Calculated properties

| compound | system | functional | Si 3s contribution to the hole orbital after ionisation without geometry relaxation [%] | Si 3p contribution to the hole orbital after ionisation without geometry relaxation [%] | O 2p contribution to the hole orbital after ionisation without geometry relaxation [%] | RMS radius of the orbital vacated by vertical ionization [angstrom] |
|---|---|---|---|---|---|---|
| gaseous Si(OH)2 | name: dihydroxosilicon | ωB97M-V//ωB97X-D3(BJ) | 45 | 26 | 21 | 1.6 |